formula; space group; system; theory; result
Sn2Cs2O3; R-3m; (0001) face; r²SCAN; ionization energy 2.65 eV
Mg3Pt17Ga4; Pmmm; (321) surface; r²SCAN; adsorption energy of CO by r2SCAN -2.07 eV
VNiLiO4; P4122; -; r²SCAN+rVV10; "shear modulus 76 GPa; Young's modulus 192 GPa"
PdMo2; C2/m; -; r²SCAN; volume 15.4 Å³ per atom
BiLuO2; R-3m; neutral V_Bi, Bi-rich conditions; r²SCAN; formation energy 0.19 eV
Sn3Se4; R-3m; -; r²SCAN+rVV10; volume 26.4 Å³ per atom
ReCu2Cl6; P21/c; -; r²SCAN+rVV10; "density 4.37 g/cm³; energy above competing phases 57 meV/atom; cohesive energy 3.45 eV/atom"
Ir6W; P63/m; (11-20) face; r²SCAN; work function 4.95 eV
WAl6Sr4O16; I-43m; neutral V_O; r²SCAN; change of the net moment by a vacancy 0.00 μB
Ge11Si6; I-4; -; HSE06; "computed least direct gap 1.29 eV; computed band gap with spin-orbit coupling 0.95 eV; density 4.33 g/cm³; energy above competing phases 11 meV/atom"
Pt2Te3; R-3c; -; r²SCAN; magnetic moment 0.00 μB per atom
Na6SeS5; P-62m; (0001) surface; r²SCAN+rVV10; surface energy 0.50 J/m²